First-principles data

[PBEsol + Boltzmann transport with electron-phonon scattering] YHg (Pm-3m) (remark: the same calculation in r2SCAN missed its lab check): phonon contribution to the electrical resistivity at 295 K = 43.4 μΩ·cm, phonon-limited electron mean free path at 295 K, calculated as ρλ divided by the phonon-limited resistivity = 2.71 nm
[HSE06-D3(BJ)//r2SCAN+rVV10] a-SiO2 with a surface OH coverage of 4.1 per nm², reaction O-H* + HfCp2Cl2 → O-Hf(C5H5)Cl2* + CpH (HfCp2Cl2 = dichlorobis(cyclopentadienyl)hafnium) at a full inhibitor layer of acetic acid (bound by AcOH + OH* → C2H3O2* + H2O; 3.4 per nm²), lateral cell area: 1.45 nm² (remark: not checked against measurements; one patch of a glass that a learned potential made; the slab has a lower form): ΔEr for non-interacting reactants going to non-interacting products = -0.21 eV
[r2SCAN meta-GGA] an As dangling bond (backed by one As, one Ga and one In) with added Cl near the interface of Al2O3 on As-terminated In0.5Ga0.5As(001), 0.9 Å into the In0.5Ga0.5As from interface 1, the upper As-terminated (001) face of In0.5Ga0.5As against Al2O3 (remark: one site in one model; a lower structure may be missing; the passivant doesn't stay bonded at the defect; the defect moves or rebonds away from this site; the same calculation in HSE06 missed its lab check): thermodynamic charge transition level ε(-1/-2) referenced to the In0.5Ga0.5As valence band maximum = 0.15 eV
[r2SCAN meta-GGA] amorphous In-Ga-Zn-O (In:Ga:Zn = 1:3:6), O atom (bonded to 1 Ga and 3 Zn; 3.16 Å from the defect) at an O vacancy (charge +2; the missing O was bonded to 1 Ga and 3 Zn; nearest metals Zn at 1.9 Å, Zn at 2.4 Å, Ga at 2.8 Å, Zn at 3.0 Å and Zn at 3.1 Å) (remark: not checked against measurements; a learned potential made the glass; without the cell's charged background, about 0.2 eV higher per unit of positive charge; with the core hole its sign may differ): O 1s binding energy shift in the initial-state approximation, relative to the O mean in the pristine film = 0.31 eV, initial-state oxygen 1s core-electron binding energy minus that of the same atom without the defect = 0.12 eV
[ωB97X-D3(BJ)] gaseous AsPhCl2, name: dichloro(phenyl)arsine: ZPE correction = 2.576 eV
[r2SCAN meta-GGA] Cu (Fm-3m), under a constant hydrostatic pressure of 8 GPa, in tension along [111], other stresses relaxed, stress and strain counted from the hydrostatic state (remark: past the first instability in r2SCAN): volume change at 27.5% tensile strain = 18.5 %, volume change at 30% tensile strain = 20.3 %
[r2SCAN meta-GGA] alpha-Ga2O3 (R-3c, No. 167), Nb replacing Ga (remark: this charge state isn't settled): r_min(Nb–O), charge state q = +1 = 1.90 Å, niobium displacement from the lattice site in the +1 charge state = 0.06 Å
[ωB97M-V/C-PCM//B3LYP-D4] Si–Si bond rupture in aqueous medium with H2F3⁻ as the etching species (silicon represented by the cluster SiH(SiH3)2–SiH3), plus 3 explicit H2O, etchant conc. 1 M, proceeding associatively (remark: this method missed its lab check): ΔG‡ at 25 °C (maximum rise in G from the reactants or any prior minimum) = 122.0 kJ mol⁻¹, lg(k/s⁻¹) per bond from Eyring theory at 25 °C and c(etchant) = 1 mol/L = -8.6
[PBEsol on r2SCAN geometries] cubic IrAl (Pm-3m, No. 221), 1/2[1-11](110) slip, compressed by 3% perpendicular to the plane, with the work term for that constant stress included (remark: not checked against measurements; the energy rises all the way to the end): unstable stacking energy, atoms relaxed only perpendicular to the fault plane = 1805 mJ/m²
[DLPNO-CCSD(T)/CBS//B3LYP-D4 plus ωB97M-V/SMD solvation] HF-aided reaction of liquid water with Si(SiH3)3-Br (a cluster model of silicon after a halogen etch) that breaks the Si-Br bond, plus 3 explicit H2O, etchant conc. 1 M, proceeding associatively (remark: this method missed its lab check; in ωB97M-V/SMD it lies below a neighboring minimum, so is no barrier from that side): G_rel of the second TS (Si–Br bond rupture with 2 H transfers, 25 °C, isolated reactants = 0) = 42.2 kJ mol⁻¹
[ωB97M-V//r2SCAN+rVV10] amorphous Si3N4, surface groups: 4.3 NH2/nm² + 4.3 NH/nm², reaction N-H* + Ru(EtCp)2 → N-Ru(EtCp)* + EtCpH (Ru(EtCp)2 = bis(ethylcyclopentadienyl)ruthenium) at a full inhibitor layer of 1,2,4-triazole (bound by triazole + NH2* → C2H2N3* + NH3; 3.4 per nm²), less one molecule per cell,, lateral cell area: 1.16 nm² (remark: not checked against measurements; its edge-sharing tetrahedra may be unusually reactive; one patch of a glass that a learned potential made; the slab has a lower form): ETS relative to the separated reactants = 2.27 eV, ΔE‡ (from the adsorbed state) = 3.59 eV, ΔE‡ shift of the TS level by the inhibitor (inhibited − uninhibited, best site on each) = 0.28 eV, reaction energy before product desorption, relative to the separated reactants = 1.21 eV, ΔEr for non-interacting reactants going to non-interacting products = 1.96 eV
[r2SCAN meta-GGA] monoclinic ZrO2, Sn_i migration, path: the lowest for long-range travel along one line, charge +4 (remark: it may have changed its form; not checked against measurements): diffusion barrier at -2% equibiaxial strain in the (001) plane = 2.417 eV, diffusion barrier at +2% equibiaxial strain in the (001) plane = 2.197 eV
[r2SCAN + spin-orbit coupling] RhTe (P63/mmc) (remark: not checked against measurements): squared Drude plasma frequency (ħω_p)² along a = 24.9 eV², square of the intraband plasma energy along the c axis = 37.2 eV²
[r2SCAN meta-GGA] Hf_In-H complex near the amorphous Al2O3/bixbyite In2O3(001) interface, depth into In2O3 (bixbyite) from interface 1: 3.7 Å (remark: one site in one model; not checked against measurements): passivation reaction energy with respect to H2 molecules, with the Fermi level at midgap of bixbyite In2O3 (negative = exothermic) = -0.61 eV
[PBE0-D3(BJ)] gas-phase reaction ZrCl2 → ZrCl + Cl (remark: not checked against measurements; a ground state's spin is unsure; spin-orbit coupling is treated only roughly): ΔH_diss(298 K) of the bond = 511.7 kJ mol⁻¹, reaction entropy at a temperature of 298 K and a pressure of 1 bar = 109 J/(mol K)
[r2SCAN+rVV10] Si0.5Ge0.5(100), with OH on each dimer's Si and H on its Ge, on alternate sides of the row, etch step (*Ge)(*GeH)(*Si)Si(OH) + H2O(g) → (*Ge)(*GeH)Si(OH)2 + *SiH (H2O breaking the Si-Si back bond), at the Si that starts bonded to O at 1.66, Si at 2.36, Ge at 2.40 and Ge at 2.47 Å, whose 2.36 Å bond breaks, 1.22 nm² cell (remark: one random arrangement of the alloy): μ⊥(TS) − μ⊥(initial surface) per cell, positive toward the vacuum = 0.20 e Å, Hirshfeld charge of the reacting O in the TS = -0.13 e, Hirshfeld charge of the reacting H in the TS = 0.10 e, out-of-plane dipole change per cell with the reaction products still adsorbed (relative to the surface before reaction, positive outwards) = 0.00 e Å